{"compound": "NbRuGe", "space_group": "No. 187", "system": "(11-20) surface, 8.5 Å slab", "method": "MGGAC", "work function [eV]": 4.5}